First-principles data

PBEsol+SOC run on Al₂Co₃Cu (P4mm, #99), biaxial ε∥ = +3%, (001) plane finished: N(E) within ~0.2 eV of EF = 0.784 states/eV per atom, largest single-site spin moment (m_max) = 1.367 μB, largest absolute orbital contribution to an atom's magnetic moment = 0.051 μB
vdW-DF-C09 run on FIrS (P3m1, #156), at 6 GPa (remark: without LO-TO splitting) finished: ω_max(Γ) = 479 cm⁻¹
B3LYP run on In2TeS (Pmn21) finished: calculated band gap Eg = 2.1 eV
DFT-r2SCAN run on Ga₂LaMn₂ (I4/mmm, #139) (remark: not the ground state) finished: net spin moment = 1.5 μ_B/atom